First-principles data

Crystal & Symmetry & System & Theory & Remark & WF [eV] \\
\hline
YCo2Zn(11-20) surface & R3m & 4.0 Å film & DFT-r2SCAN & doubtful & 4.17 \\
Sc4Ru3Fe(100) surface & I4/mmm & 8.9 Å film & DFT-HSE06 & - & 3.87 \\